{"compound": "Y6ScAlN8", "space_group": "R-3m", "system": "neutral antisite Al on the N sublattice (site 2 of 4), 48-atom cell", "method": "PBEsol", "remark": "doubtful: the moment doesn't fit the electron count, so bands are partly filled on this k-mesh", "net spin magnetisation per cell [μ_B]": 1.074, "largest on-site spin moment [μ_B]": 0.209}
{"compound": "Ca2Pb3As3O12Br", "space_group": "P63/m", "method": "MACE-MPA-0 (machine-learned potential)", "incompressibility [GPa]": 58}
{"compound": "Al2Ga3N3As2", "space_group": "C2", "method": "HSE06", "calculated density [g/cm³]": 5.158, "mean nearest-neighbor separation [Å]": 2.043, "a [Å]": 10.79, "unit-cell parameter b [Å]": 4.907, "unit-cell edge length c [Å]": 7.713, "angle β between the conventional lattice vectors a and c [°]": 134.2}
{"compound": "Cu4CrFeSn2S8", "space_group": "I-4m2", "method": "HSE06", "largest on-site spin moment [μ_B]": 3.574}
{"compound": "Be4ZnCd3S2Te6", "space_group": "Fmm2", "method": "HLE16", "theoretical band gap [eV]": 2.08}
{"compound": "Ca2CrPO7", "space_group": "Cm", "method": "WC", "largest on-site spin moment [μ_B]": 0.873}
{"compound": "Cu3Au-type TiPt3", "system": "Sc incorporated on the Pt sublattice, 3.7% Sc", "method": "r²SCAN", "a [Å]": 3.933, "average bond length at the dopant site (12 nearest neighbors) [Å]": 2.814, "volume change per atom [%]": 0.913}
{"compound": "YFe3Ni2", "space_group": "P6/mmm", "system": "neutral Y-on-Fe antisite, 36-atom cell, from the pure elements", "method": "PBEsol", "E_f [eV]": 1.32}